interstitial O near the interface of amorphous HfO2 on amorphous Al2O3, 5.1 Å into the amorphous Al2O3 from interface 2, bonded to 2 O at charge +2, bonded to 3 Al at charge -2; HSE06 (remark: one site in one model; a metastable level; the glass itself may hold the carrier; includes a wider rearrangement of the stack; the defect moves or rebonds away from this site; not converged with the cell's size; this method missed its lab check; includes rebonding); Franck–Condon (vertical) transition level from charge -1 to -2, above E_v of a-HfO2: 3.81 eV; energy gained by relaxing the defect in charge state -2 from the geometry of charge state -1: 3.31 eV; configuration-coordinate difference ΔQ between the -1 and -2 charge states: 15.4 amu^½ Å